DFT results

compound	space group	system	functional	result
Y2Cu2O5	Pnma, no. 62	temperature: 300	Boltzmann equation in PET-OMat, on a structure that the potential relaxed and DFT didn't	Tr(κL)/3 at 300 K (BTE, ML interatomic potential) 3.21 W/(m K); phonon thermal conductivity in the direction of highest conductivity at 300 K from Boltzmann transport calculations with an ML potential 3.56 W/(m K); smallest principal value of the MLIP-based BTE lattice thermal conductivity tensor at 300 K 3.03 W/(m K); ratio of κL along the most conductive direction to that along the least conductive at 300 K (Boltzmann transport, ML interatomic potential) 1.18; mean phonon thermal conductivity κph at 300 K for isotopically pure material (Boltzmann transport, machine-learned force field) 3.21 W/(m K); mean frequency-normalised phonon linewidth at 300 K from MLIP-based Boltzmann transport 4.61 %
AtBr	Pnma, no. 62	-	HSE06+D3	theoretical minimum direct band gap 2.04 eV; mass density 6.74 g/cm³
W3Te4Se2	C2/c	temperature: 300	r2SCAN+rVV10	κL along c at 300 K (r2SCAN-BTE) 2.02 W/(m K)
CaTc2Ge2	C2/m, no. 12	-	r2SCAN	theoretical energy band gap 0.0 eV